Ti3Co8Al (Pmmm) was studied in PBEsol, where its lattice constant a equals 3.395 Å, its unit cell dimension b equals 3.641 Å, its c-axis lattice parameter equals 11.00 Å, its ρ equals 7.840 g/cm3, its average nearest-neighbor distance equals 2.448 Å and its average distance d_avg from Ti to the 12 nearest atoms equals 2.525 Å.

trigonal KNaCd2Sb2 (11-20) (P-3m1, trigonal) (9.6 Å film) was studied in PBEsol, where its ionization energy equals 3.68 eV.

Within r2SCAN, tetragonal LiSrBi (100) (P4/nmm, tetragonal) (4.8 Å film) is found to have a specific surface energy of 0.65 J/m².

Re substituting for Mo in Zr6MoAg (C2/m) (1 in 4) was studied in PBEsol, where its ΔE_sub equals -0.50 eV.

Within r2SCAN, a substitutional vanadium impurity at the niobium site in orthorhombic NbMoB2 (Amm2, orthorhombic) (1 in 7) is found to have a lattice constant a of 3.112 Å, a unit cell dimension b of 3.210 Å, a c-axis lattice parameter of 8.558 Å, a ⟨d_NN⟩ (dopant site, 7-fold coordination) of 2.340 Å and a volumetric strain based on volume per atom of -1.420 %.

A substitutional tungsten impurity at the aluminum site (site 3 of 3) in hexagonal MoAl5 (P6_322, hexagonal) (1 in 30) was studied in PBEsol, where its density of states within about 0.4 eV of the Fermi energy equals 0.305 states/eV per atom.

Within TASK, a sheet of TiBr2 (C2/m) (4 layers) is found to have an ionization energy of 4.30 eV.

triclinic ordered Ta0.75Nb0.25P2 (P1, triclinic) was studied in PBEsol, where its volume per atom equals 15.6 Å3/atom.